Crystal & System & Functional & Remark & Result \\
\hline
the gas-phase dissociative ionization e⁻ + LaCp → La⁺ + Cp + 2 e⁻ & - & r²SCAN-D4//ωB97X-D3(BJ) & not checked against measurements; a ground state's spin is unsure; an atom's spin-orbit lowering may be too small & 0 K thermochemical threshold energy 9.51 eV \\
amorphous Ti$_{37}$Al$_{27}$C$_{36}$ with one added In atom & relaxed from the largest voids, mean over sites & r2SCAN meta-GGA & a learned potential made the glass & magnetic moment of In at its equilibrium site 0.0 μB; nearest-neighbor distance of In in the relaxed structure 2.53 Å \\
gas-phase reaction GeMe3I → GeMe3 + I & - & a collision-limit estimate on CCSD(T)//PBE0-D3(BJ) & not checked against measurements & upper-bound log10 k(p→∞) at 200 °C, with k in s⁻¹ -17.4; upper-bound log10 k(p→∞) at 300 °C, with k in s⁻¹ -11.5; upper-bound log10 k(p→∞) at 400 °C, with k in s⁻¹ -7.3 \\
(110)-oriented rutile TiO$_{2}$ with a bare surface & 1.15 nm² cell & HSE06-D3(BJ)//r²SCAN+rVV10 & one edge is a state of the slab's back; sensitive to the slab's thickness & highest occupied state of the slab relative to the vacuum level -8.27 eV; conduction band minimum of the slab relative to vacuum -4.84 eV \\
amorphous In-Ga-Zn-O (In:Ga:Zn = 3:2:1) & O atom (bonded to 2 In, 1 Ga and 1 Zn at 2.05 to 2.26 Å), defect-free, quenched sample 1 & r2SCAN meta-GGA & such values missed their lab check; a learned potential made the glass & nuclear quadrupole coupling constant C_Q of ¹⁷O -2.63 MHz; asymmetry η$_{Q}$ of the quadrupole coupling tensor 0.52 \\
gas-phase fragmentation of H$_{3}$PO$_{4}$⁺ to H⁺ and neutral HOPO$_{2}$OH & parent molecule: phosphoric acid & ωB97M-V//ωB97X-D3(BJ) & not checked against measurements & energy of dissociation at 0 K 7.82 eV \\
(11$\bar{2}$0)-oriented α-AlF$_{3}$ & reaction Al(Me2amd)* + 2 F* → Al vacancy + AlF2(Me2amd)(g) (Me2amd = N,N'-dimethylacetamidinate) at a top Al atom (originally bonded to 5 F), 1.39 nm² cell & rev-vdW-DF2//r²SCAN+rVV10 & not checked against measurements & etch product desorption energy 3.95 eV \\
Ge(100) 2×1 with both atoms of every dimer bearing one Cl & etch step (*Ge)2(*GeCl)GeCl + HCl(g) → (*Ge)(*GeCl)GeCl2 + *GeH (HCl breaking the Ge-Ge back bond), 1.28 nm² cell & r²SCAN+rVV10 & - & new germanium–chlorine bond length in the product 2.16 Å; new germanium–hydrogen bond length in the product 1.53 Å \\
bixbyite Y$_{2}$O$_{3}$(111) with 3.1 bridging OH nm⁻², after Cl substitution of 2.1 OH nm⁻² & 1.94 nm² cell & rev-vdW-DF2//r²SCAN+rVV10 & - & shift of the vacuum level from the unmodified surface, relative to the potential deep in the slab 1.24 eV \\
atomic N adsorbed on bare Co(0001) & coverage 1.19 per nm² & r²SCAN+rVV10 & - & shortest adsorbate–surface N–Co distance 1.78 Å \\
bare Pt(111) & HfCl4 adsorbed on a full inhibitor layer of trimethoxy(propyl)silane (bound by Si(nPr)(OMe)3 → SiC6H15O3* + ½ H2; 1.8 per nm²), 1.67 nm² cell & transition-state theory on r²SCAN+rVV10 & not checked against measurements; with estimated vibrations & Arrhenius parameter E$_{a}$ of molecular desorption at 250 °C 1.27 eV; log₁₀ of the Arrhenius prefactor for desorption of the intact molecule, in s⁻¹, at 250 °C 16.2; log10 of the molecular desorption rate constant in s⁻¹ at 150 °C 1.0; log10 of the molecular desorption rate constant in s⁻¹ at 250 °C 3.9; log10 of the molecular desorption rate constant in s⁻¹ at 350 °C 5.9 \\
amorphous In-Ga-Zn-O (In:Ga:Zn = 2:1:1) & O atom (of a hydroxyl; neighbours In at 2.15 Å (which has 5 O), In at 2.25 Å (5 O), In at 2.35 Å (4 O); H at 0.981 Å; 0.98 Å from the defect) at interstitial H (charge -1; as a hydroxyl; nearest metals In at 2.5 Å, In at 2.7 Å, Zn at 2.7 Å, In at 2.8 Å and Ga at 3.0 Å) & LAK on r²SCAN geometries & such values missed their lab check; a learned potential made the glass; metals trap two of the electrons, and in HSE06 such forms are almost never as stable as charge +1; includes a lasting rearrangement of the glass & nuclear quadrupole coupling constant C_Q of ¹⁷O -6.01 MHz; asymmetry η$_{Q}$ of the quadrupole coupling tensor 0.45 \\